Bi4Si3O12 [I-43d, No. 220] | SevenNet-0 (machine-learned potential) | E_f: -2.07 eV per atom
Sn4Pb4S4Te3Se [Cm, No. 8] | PET-OMat-S (machine-learned potential) | E_f: -0.42 eV per atom
Ti3NbCo8Al4 intermetallic [Pm-3m, No. 221] | AM05 (remark: doubtful: it includes the strain energy of another functional's geometry) | E_f: -0.55 eV per atom
AlGaS3 (aluminum gallium sulfide) [Cc, No. 9] | PBEsol | E_f: -0.85 eV per atom
ZrCu2Ga intermetallic [P63/mmc, No. 194] | PBEsol | E_f: -0.37 eV per atom
CoPd4Ni4 [I4/mmm] | HSE06 (remark: doubtful: it includes the strain energy of another functional's geometry) | E_f: -0.24 eV per atom
BiCaS2Br [C2/m, No. 12] | MACE-MPA-0 (machine-learned potential) | E_f: -1.29 eV per atom
SrNi4O8 (strontium nickel oxide) [R-3m, No. 166] | optB88-vdW (remark: doubtful: it includes the strain energy of another functional's geometry) | E_f: -1.38 eV per atom
Pt3Cu4 intermetallic [I4/mmm, No. 139] | PBEsol | E_f: -0.09 eV per atom
HfTi3S2Se4Te2 [Cm] | PET-MAD-S 1.6 (machine-learned potential) (remark: doubtful: it includes the strain energy of another functional's geometry) | E_f: -1.29 eV per atom
GaSn2Sb (gallium tin antimonide) [I-42d, No. 122] | MS-B86bl (remark: doubtful: it includes the strain energy of another functional's geometry) | E_f: 0.00 eV per atom
Hf2FeCu intermetallic [Fm-3m, No. 225] | HSE06 (remark: doubtful: it includes the strain energy of another functional's geometry) | E_f: -0.01 eV per atom
Sn4Si4CGe7 [Cm, No. 8] | PET-OMAD-S+D3(BJ) (machine-learned potential) | E_f: 0.17 eV per atom
V6B3C [C2/m, No. 12] | MACE-MPA-0 (machine-learned potential) | E_f: -0.50 eV per atom
Ag2BaSiSTe3 [P1, No. 1] | rSCAN (remark: doubtful: it includes the strain energy of another functional's geometry) | E_f: -0.71 eV per atom
ScCuSe2 (scandium copper selenide) [P2/m, No. 10] | PET-OMAD-S (machine-learned potential) | E_f: -1.13 eV per atom
TaW2Mo intermetallic [Fm-3m, No. 225] | PET-OMAD-S (machine-learned potential) | E_f: -0.05 eV per atom
Mg2Y3In intermetallic [P-3m1, No. 164] | rev-vdW-DF2 (remark: doubtful: it includes the strain energy of another functional's geometry) | E_f: -0.28 eV per atom
AlGa4AsSb4 [Cm, No. 8] | PET-OMat-S+D3(BJ) (machine-learned potential) | E_f: -0.12 eV per atom
ZrTi2Co3Cu6 [Fmmm] | PBEsol | E_f: -0.19 eV per atom
TiVO4 (titanium vanadium oxide) [Pca21, No. 29] | r2SCAN (remark: doubtful: the cell's symmetry or starting geometry may have kept it from a lower structure) | E_f: -2.95 eV per atom
Cu5In intermetallic [Cmmm, No. 65] | r2SCAN+SOC | E_f: 0.02 eV per atom
Ca2MgInO (calcium magnesium indium oxide) [P4/mmm, No. 123] | r2SCAN+D3(BJ) | E_f: -1.47 eV per atom
Ba2NiZn intermetallic [R3m, No. 160] | PBEsol | E_f: -0.12 eV per atom
Zn4CdSeTe4 [Imm2, No. 44] | BEEF-vdW (remark: doubtful: it includes the strain energy of another functional's geometry) | E_f: -0.50 eV per atom
Co3Zn [P-6m2] | LDA (remark: doubtful: it includes the strain energy of another functional's geometry) | E_f: 0.03 eV per atom
TaCo5Al4 intermetallic [P4/mmm, No. 123] | PBEsol | E_f: -0.53 eV per atom
HfAgZn intermetallic [P4/nmm, No. 129] | LDA (remark: doubtful: it includes the strain energy of another functional's geometry) | E_f: -0.10 eV per atom
HgSnBi2 intermetallic [Fm-3m, No. 225] | LDA (remark: doubtful: it includes the strain energy of another functional's geometry) | E_f: 0.09 eV per atom
tolbachite (CuCl2) [C2/m, No. 12], 2D sheet, 1 monolayer | rev-vdW-DF2 | E_f: -0.59 eV per atom
PdSeICl [P-1, No. 2], 2D sheet, 1 monolayer | r2SCAN+rVV10 | E_f: -0.43 eV per atom
V2MoB4 (vanadium molybdenum boride) [Immm, No. 71] | OFR2 (remark: doubtful: it includes the strain energy of another functional's geometry) | E_f: -0.68 eV per atom